When an O vacancy near the interface of SiO2 on Si(110) (5.0 Å into the amorphous SiO2 from interface 1, total charge 0, reaction: Si-Si + a free H atom → Si• + H-Si, or a bridge of H) is calculated with LC-ωPBE (remark: one path at one site in one model; not checked against measurements), the forward barrier is 1.50 eV, the reverse barrier is 3.11 eV and the reaction energy (final less initial state) is -1.61 eV.
We ran r²SCAN on the recoil ejection of O from the surface of (100) surface of aluminum, initially bare, with 3.1 oxygen atoms added per square nanometer (topmost O, bonded to 3 Al atoms of the slab, initial velocity along the outward normal, 1.27 nm² supercell, T = 0 K) and found that its mean length of its O-Al bonds to the surface (before the kick) is 1.85 Å, its Bader charge of the kicked O (before the kick) is -1.75 e and its mean Bader charge of the Al bonded to it (before the kick) is 1.11 e.
When B on C's site next to interstitial H in C [Fd-3m] (net spin 0 μB at charge 0 and 1 μB at charge -1) is calculated with HISS (remark: the pair isn't bound at some charges; this method missed its lab check), the transition level above valence band (0/-1) is 4.59 eV and the transition level below conduction band (0/-1) is 1.43 eV.
When the reaction O(surface) + 2 HF(g) → 2 F(surface) + H2O(g) on fluorinated m-ZrO2(001) (7.5 bridging F nm⁻²) after exchange of 3.7 O nm⁻² for 2 F apiece (surface area of 1.07 nm² per cell) is calculated with rev-vdW-DF2//r²SCAN+rVV10 (remark: not checked against measurements), the mean reaction energy (from zero up to this coverage) is -1.51 eV and the mean reaction energy (from 2.8 per nm² up to this coverage) is -1.44 eV.
We ran r²SCAN+rVV10 on the etch step (*Si)SiH3 + *Si-H → *Si-*Si + SiH4(g), where the two that stay were already bonded before the step (SiH4 leaving, with a neighbour's H; once the site has reacted with 2 H2) on (2×1) Si(100) with H on every dimer atom, one each (surface area of 1.18 nm² per cell) (remark: not checked against measurements; the atom is taken from another neighbour than the equation's) and found that its reaction energy (to the separated products, at the best site found) is 1.63 eV.
We ran r²SCAN on an extra Co atom in amorphous WO3 (charge +2, mean over cells' lowest sites) (remark: this method missed its lab check; a learned potential made the glass) and found that its distance from Co to its nearest atom is 1.91 Å.
We ran rev-vdW-DF2 on the surface reaction Si2H6(ads) + Cl(ads) → SiH3SiH2(ads) + HCl(ads) on Si/Ti-terminated Ti5Si3(0001) (remark: not checked against measurements; the program warned about an electronic state) and found that its reaction energy (each species adsorbed separately) is 2.26 eV.
We ran HSE on a vacancy–gallium defect pair (V_As–Ga_As) in cubic gallium arsenide (charge 0, spin 1/2, about C1 symmetry, nucleus: Ga with 1 Ga at 2.41 Å and 3 As at 2.45 to 2.50 Å, 2.41 Å from the atom with the most spin) (remark: rough, as it's sensitive to the k-mesh; the isotropic part lacks core polarization) and found that its isotropic ⁶⁹Ga hyperfine coupling a is 44.3 MHz and its axial ⁶⁹Ga hyperfine coupling b (A∥ = a + 2b) is 5.77 MHz.
We ran r²SCAN on N on Si's site with added H near the interface of Si3N4 on Si(001) (9.0 Å into the Si from interface 2) (remark: one site in one model; shallow levels aren't counted; the passivant doesn't stay bonded at the defect) and found that its stable charge across the gap of Si is 0.00 e.
When substitutional osmium on the hafnium site in m-hafnium oxide (charge -1, spin 1/2, about C1 symmetry, nucleus: O with 3 Hf at 2.13 to 2.24 Å and 1 Os at 2.21 Å, 2.21 Å from the atom with the most spin) is calculated with DD-PBE0 on HSE06 geometries, the isotropic ¹⁷O hyperfine coupling a is -5.22 MHz, the axial ¹⁷O hyperfine coupling b (A∥ = a + 2b) is -2.19 MHz, the quadrupole coupling eQVzz/h of ¹⁷O is -2.41 MHz and the net spin on the atom (in its Voronoi cell) is 0.014 electrons.
When an O atom (bonded to 1 In, 1 Ga and 1 Zn at 1.82 to 2.10 Å) in a-InGaZnO (In:Ga:Zn = 1:4:1) (quenched structure 7, no defects) is calculated with LAK on r²SCAN geometries (remark: such values missed their lab check; a learned potential made the glass), the quadrupole coupling C_Q of ¹⁷O is 5.17 MHz.
When a Zn atom (bonded to 4 O; 2.28 Å from the defect) at an O vacancy holding one H (charge +1; as H on metal; the missing O was bonded to 5 Zn; nearest metals Zn at 1.9 Å, Zn at 2.3 Å, Zn at 2.3 Å, Zn at 2.4 Å and Zn at 2.7 Å) in amorphous oxide of Ga and Zn in the atomic ratio 1:5 is calculated with LAK on r²SCAN geometries (remark: such values missed their lab check; a learned potential made the glass), the quadrupole coupling C_Q of ⁶⁷Zn is 14.7 MHz.